Task: estimate the r2SCAN+D4 result for Nd3GaC3 in P63/m.
Answer: energy of formation -0.20 eV per atom